compound, symmetry, system, method, ²⁷Al quadrupolar coupling constant [MHz], Voronoi atomic spin population ρ [electrons]
alpha-Al2O3, R-3c, "F on O's site next to Hf on Al's site, charge +1, spin 1/2, about C1 symmetry, nucleus: Al with 6 O at 1.84 to 2.00 Å, 3.61 Å from the atom with the most spin", PBEsol on HSE06 geometries, -3.96, 0.005
wurtzite aluminum nitride, P6₃mc, "Si on the Al site paired with C on the N site, charge +1, spin 1/2, about Cs symmetry, nucleus: Al with 3 N at 1.86 to 1.87 Å and 1 C at 2.11 Å, 2.11 Å from the atom with the most spin", PBEsol on HSE06 geometries, 11.9, 0.064